Simulation summary

An O atom (bonded to 1 In, 2 Ga and 1 Zn; 2.84 Å from the defect) at an O vacancy (charge +2; the missing O was bonded to 3 In; nearest metals In at 2.3 Å, In at 2.6 Å, In at 2.7 Å, Ga at 2.8 Å and Ga at 3.1 Å) in amorphous InGaZnO4 (cooled at 3 K/ps) was studied in LAK on r2SCAN geometries (remark: such values missed their lab check; a learned potential made the glass), where its ¹⁷O quadrupole coupling constant (C_Q) equals -1.50 MHz.